Simulation summary

We ran rev-vdW-DF2 on the transition state for diffusion of O into the Mo/Si-terminated tetragonal MoSi2(110) surface (adsorbed oxygen at 9.3 atoms per nm² (5 per cell), only the most loosely bound atom going subsurface, between its most favorable sites on the surface and at most 2.15 Å below it) (remark: a whole plane shifted sideways, so it may depend on the slab's size; the highest saddle may be that of a move along the surface; the saddle leads to a state with a displaced host atom; the saddle leads to a state with another adatom moved) and found that its vibrational frequency of O in the fixed host (lower of two modes across the path) is 341 cm⁻¹ and its vibrational frequency of O in the fixed host (higher of two modes across the path) is 661 cm⁻¹.